{"formula": "tetragonal beryllium manganese selenide BeMnSe2", "sg": "I-42d, no. 122", "xc": "HSE06 hybrid DFT", "computed least direct gap [eV]": 3.51}
{"formula": "high-pressure Ama2 LiBH4", "xc": "HSE06 hybrid DFT", "computed least direct gap [eV]": 7.54, "computed band gap with spin-orbit coupling [eV]": 6.75}